[DFT-PBEsol] TiHfCN (R3m): V/N = 10.8 Å3/atom